When a HfSiO4/Si(001) stack (interface 2, the lower (001) face of Si against HfSiO4) is calculated with HISS (remark: one small model of the interface; the same calculation in HSE06 missed its lab check), the valence band offset, E_VBM(Si) − E_VBM(a-HfSiO4) is 3.78 eV and the electron barrier height from the Si CBM to the amorphous HfSiO4 CBM is 1.55 eV. We ran HSE06 on r²SCAN+rVV10 geometries on the 2D heterojunction of monolayer ZrSe2 and polar α-In2Se3-structured monolayer In2S3 ((1×1)/(1×1) cell, lattice mismatch taken up by the polar layer, its dipole and fourfold-coordinated side facing ZrSe2) (remark: not checked against measurements) and found that its Ev(ZrSe2) − Ev(polar layer) is -0.288 eV, its ZrSe2 VBM vs. vacuum below the polar layer is -7.922 eV and its conduction band edge Ec of ZrSe2 with respect to the vacuum level beneath the polar layer is -6.734 eV. When a Hf0.5Zr0.5O2/SiO2/Si(001) stack (interface 2, the first interface of SiO2 with Hf0.5Zr0.5O2) is calculated with TASK (remark: one small model of the interface; the same calculation in HSE06 missed its lab check), the valence band discontinuity, Ev of amorphous SiO2 minus Ev of amorphous Hf0.5Zr0.5O2 is -0.39 eV and the conduction band step going from amorphous SiO2 up to amorphous Hf0.5Zr0.5O2 is -3.12 eV. We ran DFT-r2SCAN on a stack of pseudomorphic Si on Si0.75Ge0.25(001) (at interface 2) (remark: the same calculation in HSE06 missed its lab check) and found that its valence band offset (VBM of Si0.75Ge0.25 less that of Si) is 0.14 eV.